DFT results

Within LAK on r2SCAN geometries, a Zn atom (with a share of the trapped electrons; neighbours O at 1.95, 1.96 and 2.07 Å; nearest metal In at 2.58 Å; 3.04 Å from the defect) at interstitial H (charge -1; as a hydroxyl; nearest metals Zn at 2.3 Å, Zn at 2.4 Å, Zn at 2.5 Å, In at 2.8 Å and Zn at 3.0 Å) in amorphous In-Zn-O with In:Zn = 1:2 (remark: such values missed their lab check; a learned potential made the glass; metals trap two of the electrons, and in HSE06 such forms are almost never as stable as charge +1) is found to have a ⁶⁷Zn C_Q of 15.6 MHz and a quadrupolar asymmetry of 0.57.
Within r2SCAN, an O atom (bonded to 1 In, 1 Ga and 1 Zn; to 1 In, 1 Ga and 2 Zn without the defect; 2.59 Å from the defect) at an O vacancy (charge +2; the missing O was bonded to 3 In and 1 Zn; nearest metals In at 2.2 Å, In at 2.4 Å, In at 2.8 Å, In at 3.3 Å and Zn at 3.5 Å) in InGaZnO<sub>4</sub> in a low-density amorphous state at 5.53 g/cm³ (remark: such values missed their lab check; a learned potential made the glass; includes a lasting rearrangement of the glass) is found to have a ¹⁷O QCC (C_Q) of 4.50 MHz and a quadrupolar asymmetry of 0.82.
A Pt dopant on a Hf site (Pt<sub>Hf</sub>) in ordered Hf<sub>0.5</sub>Zr<sub>0.5</sub>O<sub>2</sub> (Pc, monoclinic) (total magnetic moment 1 μB for q = -1 and 0 μB for q = -2, metastable configuration at q = -2) was studied in HISS (remark: the host also self-traps holes; such values missed their lab check), where its vertical emission energy for radiative hole capture at charge state -2 equals 2.23 eV and its Franck-Condon photoionization energy for hole release from charge -1 equals 5.30 eV.
the isolated neutral Co–Ir diatomic system (most stable electronic state found, E = 0 for the dissociated atoms) was studied in scalar-relativistic ωB97M-V (remark: not checked against measurements), where its two-body interaction energy at 0.8 Å separation equals 409.4 eV and its two-body interaction energy at 0.9 Å separation equals 237.5 eV.
one Ti atom on free-standing monolayer 1H-MoTe2 with O in place of one Te of the upper face (at the transition state for passing through) was studied in r2SCAN+rVV10, where its ΔE<sub>def</sub>(sheet) equals 2.89 eV.
Within HSE06 on r2SCAN+rVV10 geometries, (Zn, V) co-doped layered hexagonal AlN with 25% Zn and 12.5% V on the cation sites, layers held flat (stress-free, Al<sub>30</sub>Zn<sub>12</sub>V<sub>6</sub>N<sub>48</sub> SQS supercell, one configuration) (remark: this method missed its lab check) is found to have a calculated E<sub>gap</sub> (counting any defect levels) of 1.0 eV.
rs-AlN with 4.17 cation% Mg and 2.08 cation% Ta (stress-free, Al<sub>45</sub>Mg<sub>2</sub>TaN<sub>48</sub> SQS supercell, one configuration) was studied in r2SCAN+rVV10, where its effective coordination number of N equals 5.9 and its mean bond length of nitrogen atoms equals 2.026 angstrom.
the gas-phase dissociative ionization e⁻ + Ni(OMe) → Ni + OCH3⁺ (rearranged) + 2 e⁻ was studied in ωB97M-V//ωB97X-D3(BJ) (remark: not checked against measurements; the double hybrid and the other functionals disagree), where its 0 K thermochemical threshold energy equals 9.95 eV.
S substituting for Al at the Σ5 (310)[001] symmetric tilt grain boundary in L12 Al3Sc (substituting for Al 1.0 Å from the boundary plane, one solute atom per 1.06 nm²) was studied in r2SCAN (remark: not checked against measurements), where its E<sub>seg</sub> relative to a substitutional site in bulk Al<sub>3</sub>Sc (negative if bound) equals -1.93 eV.
the reaction Ir(Cp)* → Ir(cyclo[CCHCHCHCH])* + H* on Ir(211) was studied in RPBE//rev-vdW-DF2 (remark: this method puts whole depositions too far uphill), where its reaction energy relative to isolated adsorbed species, without coadsorbate interactions equals 0.03 eV.
An O atom (bonded to 3 Zn at 1.84 to 1.94 Å) in amorphous Ga-Zn-O with Ga:Zn = 1:1 (defect-free quenched configuration #1) was studied in HSE06 on r2SCAN geometries (remark: such values missed their lab check; a learned potential made the glass), where its ¹⁷O QCC (C_Q) equals 4.35 MHz.
wurtzite-structure AlN with 50% of its cation sites occupied by Ga (stress-free, Al<sub>24</sub>Ga<sub>24</sub>N<sub>48</sub> SQS supercell, one configuration) was studied in HSE06 on r2SCAN+rVV10 geometries (remark: this method missed its lab check), where its calculated E<sub>gap</sub> (counting any defect levels) equals 4.4 eV.
The O–O complex (O<sub>i</sub>–O<sub>i</sub>) in diamond-cubic germanium (Fd-3m, cubic) (minimum-energy configuration at every charge state) was studied in r2SCAN, where its defect relaxation volume for q = 0 equals 22.1 Å³, its minimum dE_f/dε over defect orientations for biaxial tensile strain in the (001) plane, charge state 0 equals -131 meV/%, its maximum dE_f/dε over defect orientations for biaxial tensile strain in the (001) plane, charge state 0 equals -128 meV/%, its lowest slope of formation energy vs. tensile strain among defect orientations, uniaxial stress along [110], charge 0 equals -113 meV/% and its highest slope of formation energy vs. tensile strain among defect orientations, uniaxial stress along [110], charge 0 equals -16 meV/%.
A Fe dopant on an In site (Fe<sub>In</sub>) in bixbyite indium(III) oxide (Ia-3, cubic) (1×10²⁰ cm⁻³ of neutral defects at In(S<sub>6</sub>) sites, each with 5 unpaired electrons) was studied in HSE06 (partly with r2SCAN force constants) + T-matrix and Boltzmann transport (remark: the same calculation in r2SCAN missed its lab check; leaves out scattering by the defect's spin or reorientation), where its lattice thermal conductivity reduction at room temperature equals 2.6 % and its defect-induced thermal resistivity at room temperature equals 2.1 m K/kW.
the aqueous cleavage of the Si-N bond of Si(NH2)2F-NHSiH3 (a cluster model of silicon nitride) by NH2OH (by its O) (3 additional explicit H₂O, etchant at 1 mol L⁻¹, associative reaction path) was studied in ωB97M-V/SMD//B3LYP-D4 (remark: this method missed its lab check; probably overstates the barrier, as another protonated group would leave first; ωB97M-V's Si-N barriers are far below those from measured etch rates), where its activation free energy at 25 °C (largest rise from the reactants or any earlier minimum) equals 61.2 kJ mol⁻¹ and its log10(k<sub>Eyring</sub>/s⁻¹) per bond at 25 °C with 1 mol/L etchant equals 2.1.
Within transition-state theory on RPBE//r2SCAN+rVV10, the reaction H* + H* → H2(g) (recombinative desorption) at neighbouring atoms of two dimers in one row (Si-H and Ge-H) on Si(001)-(2×1):H (A = 2.36 nm² per surface cell) (remark: r2SCAN+rVV10 missed its lab check on barriers) is found to have a log10 of k in 1/s for the activated step at a temperature of 400 °C of 1.2, a log10 of k in 1/s for the activated step at a temperature of 600 °C of 4.2, a log10 of k in 1/s for the activated step at a temperature of 800 °C of 6.1 and a log10 of k in 1/s for the activated step at a temperature of 1000 °C of 7.4.
A C atom (in C2H6Al; bonded to 2 H and Al, and to Si of the surface) of reacted AlMe3 (split into C2H6Al (on Ni and Si) and CH3 (on Si)) on bare Pnma-NiSi(010) (shortest cell edge along b) (surface coverage 0.89 nm⁻²) was studied in r2SCAN ΔSCF on r2SCAN+rVV10 geometries (remark: not checked against measurements; the thin slab distorts; the surface is metastable, as it has a lower form; other products may be lower), where its ΔE<sub>B</sub>(C 1s) relative to C bound to 3 H and Al in gaseous Me3Al, after adding the work function Φ of the adsorbate-free surface equals -2.37 eV, its initial-state part of the C 1s shift (relative to C bonded to 3 H and Al in gaseous AlMe3, after adding the adsorbate-free surface's work function) equals 0.67 eV and its final-state (screening) part of the C 1s shift (relative to C bonded to 3 H and Al in gaseous AlMe3, after adding the adsorbate-free surface's work function) equals -3.04 eV.
Within PW6B95-D3(BJ)//ωB97X-D3(BJ), the gas-phase reaction Si(CH3)3(OCH3) + Si(NH2)4 → Si(CH3)3(NH2) + Si(NH2)3(OCH3) (second reactant: a molecular model of an amino group; surface modeled: silicon nitride) (remark: not checked against measurements; part of the path wasn't followed, so the barrier may be higher) is found to have an enthalpy of activation at 298 K (singlet pathway, from separated reactants) of 75.6 kJ mol⁻¹.
the isolated neutral V–Ag diatomic system (most stable electronic state found within the spin-unrestricted approach) was studied in scalar-relativistic r2SCAN, where its number of spin-up minus spin-down electrons with the atoms 0.25 Å apart equals 2, its number of spin-up minus spin-down electrons with the atoms 0.3 Å apart equals 0.00, its number of spin-up minus spin-down electrons with the atoms 0.35 Å apart equals 0.00, its number of spin-up minus spin-down electrons with the atoms 0.4 Å apart equals 2, its number of spin-up minus spin-down electrons with the atoms 0.45 Å apart equals 2 and its number of spin-up minus spin-down electrons with the atoms 0.5 Å apart equals 2.
a 3-atom Au cluster on bare β-Si3N4(0001) (lowest form found, unreacted with the surface) was studied in PBEsol (remark: the same calculation in r2SCAN+rVV10 missed its lab check; the surface is metastable, as it has a lower form; the flat form isn't level), where its −E<sub>form</sub> per atom of the adsorbed cluster, relative to isolated adatoms (positive = stable) equals 0.67 eV, its ΔE for detaching one adatom to infinite separation on the surface equals 0.83 eV, its E<sub>form</sub> per atom (vs. bulk metal) equals 0.38 eV and its per-atom atomization energy of the supported cluster, to free atoms and the bare surface equals 3.35 eV.
Within PBEsol (partly with r2SCAN force constants) + T-matrix and Boltzmann transport, interstitial O in BN (F-43m) (neutral, 1e20 defects/cm³) (remark: the same calculation in r2SCAN missed its lab check; from a small supercell, whose images affect the defect strongly) is found to have a lattice contribution to thermal conductivity at room temperature including boundary scattering with L<sub>b</sub> = 20 nm of 59.0 W/(m·K), a lattice contribution to thermal conductivity at room temperature including boundary scattering with L<sub>b</sub> = 100 nm of 147 W/(m·K) and a lattice contribution to thermal conductivity at room temperature including boundary scattering with L<sub>b</sub> = 1000 nm of 265 W/(m·K).
Within HSE06 (partly with r2SCAN force constants) + T-matrix and Boltzmann transport, a Br dopant on a C site (Br<sub>C</sub>) in 4H-silicon carbide (4H phase, defect on the C h site, charge state +3, without free-carrier scattering, orientationally averaged) (remark: the same calculation in r2SCAN missed its lab check on dopants that give free carriers; the defect's scattering is probably a little low; from a small supercell, whose images affect the defect strongly) is found to have a threshold defect concentration (10% decrease in lattice thermal conductivity κ<sub>lat</sub>, 300 K) of 1.6e+18 cm^-3 and a threshold defect concentration (50% decrease in lattice thermal conductivity κ<sub>lat</sub>, 300 K) of 4e+19 cm^-3.
polar orthorhombic (Pca2_1) Hf<sub>0.5</sub>Zr<sub>0.5</sub>O<sub>2</sub>, Y on 6.25% of cation sites, compensating O vacancies on 1.56% of O sites, uncompensated O vacancies on 1.56% of O sites (stress-free, single Hf<sub>15</sub>Zr<sub>15</sub>Y<sub>2</sub>O<sub>62</sub> special quasirandom structure, collective polarization reversal through the nonpolar tetragonal intermediate) was studied in PBEsol (remark: not checked against measurements), where its energy difference between the reversed and initial states at fixed dopant positions equals 13.1 meV per formula unit and its spontaneous polarization P<sub>s</sub> (half the switched charge along c) equals 48.4 μC/cm².
the asymmetric 44.4° grain boundary (1 -11 5)/(-1 -1 1) (Σ21) in fluorite CoSi2 was studied in PBEsol + Landauer transport (remark: the same calculation in r2SCAN missed its lab check on pure metals' clean boundaries; a form of nearly equal energy has another resistance), where its area-normalized resistance equals 3.06 fΩ m², its 1 − T̄ for electrons incident from the (1 -11 5) grain (T̄ = mean transmission probability) equals 71.2 %, its 1 − T̄ for electrons incident from the (-1 -1 1) grain (T̄ = mean transmission probability) equals 71.9 % and its area-normalised Landauer conductance, G/A equals 0.2342 ×10¹⁵ S/m².